Computed values

Within transition-state theory on HSE06-D3(BJ)//r2SCAN+rVV10, the etch step (*O)3SiF + HF(g) + H2O(g) → (*O)2SiF2 + *OH + H2O(g) (HF breaking the Si-O back bond, with H2O as the proton's relay) on (101) α-cristobalite SiO₂ bearing 4.9 NH₂ groups per nm² (1.63 nm² supercell) (remark: r2SCAN+rVV10 missed its lab check on barriers; a proton is already shared or passed in the adsorbed state; other bonds change too; the surface is metastable, as it has a lower form) is found to have a base-10 logarithm of the first-order rate constant in s⁻¹ for reaction of the adsorbed reactant at 25 °C of -12.1, a base-10 logarithm of the first-order rate constant in s⁻¹ for reaction of the adsorbed reactant at 250 °C of -1.6 and a base-10 logarithm of the first-order rate constant in s⁻¹ for reaction of the adsorbed reactant at 600 °C of 4.0.